* Ge2SnTe4 (C2/m), (110) slab, 15.5 Å film: GGA-PBEsol calculated E_gap 0.00 eV
* Au2BiMg (P4/mmm), (110) slab, 7.3 Å film: GGA-PBEsol calculated E_gap 0.00 eV
* N3Sc2Y (Pmmn): HSE calculated E_gap 0.95 eV
* AgCuI4Mg (I-4): HSE calculated E_gap 3.29 eV
* F6HgKLi (P312), (11-20) slab, 8.1 Å film: HSE (remark: doubtful: the cells may differ in a second way, such as a distortion that only some of them made, so their differences needn't come from the stated change) calculated E_gap 0.69 eV
* alpha-CV2, (110) slab, 10.6 Å film: HSE calculated E_gap 0.00 eV; vs experimental value: bulk VC0.5 (alloy, orthorhombic, Pbcn): band gap = 0 eV (a metal, no gap)
* distorted perovskite HfS3Sr, (100) slab, 14.1 Å film: HSE calculated E_gap 2.62 eV
* AlAs2In2N (P3m1), (11-20) slab, 7.9 Å film: HSEsol calculated E_gap 1.13 eV
* BaZnP (C2/m), (010) surface, 12.5 Å film: HSE calculated E_gap 0.39 eV
* PbS2, (010) film, about 10 Å thick: HSE calculated E_gap 1.32 eV
* Zr3O2, (10-11) film, about 12 Å thick: HSE calculated E_gap 0.00 eV
* AsBaPd (P-6m2), (11-20) slab, 10.8 Å film: TM calculated E_gap 0.00 eV
* Mo2Se5TeV (Cm), freestanding sheet, 1 layer: rVV10 (remark: doubtful: the gap is so narrow that the bands may be crossed or inverted) calculated E_gap 0.14 eV
* PdAu2Zn2 (R-3m), (10-11) surface, 10.8 Å film: HISS calculated E_gap 0.00 eV
* Al2GaSe4Te2Tl3 (Cm): evGW@r2SCAN calculated E_gap 0.62 eV
* Cu2RuTa (I4/mmm), (100) slab, 3.6 Å film: r2SCAN+SOC calculated E_gap 0.00 eV